Computed values

the reaction RuCl4* → RuCl3* + Cl* on Ru(0001) precovered with 4.9 C2H5 per nm², 1.02 nm² cell; harmonic transition-state theory on r2SCAN+rVV10//rev-vdW-DF2 (remark: the same calculation in rev-vdW-DF2 missed its lab check on clean surfaces' barriers; the layer rearranges into a higher form than its reference, and a lower one may exist; the layer has a lower arrangement that the search missed; the barrier may be too high, as the path starts above the reactants' lowest state; the search may have missed a lower arrangement of the layer; may be too fast, as any rise to the separated fragments isn't counted; may be bound too weakly, as this method favours another spin); log₁₀ of the forward rate constant kf (s⁻¹) at 200 °C: 1.0; log₁₀ of the forward rate constant kf (s⁻¹) at 300 °C: 3.0; log₁₀ of the forward rate constant kf (s⁻¹) at 400 °C: 4.4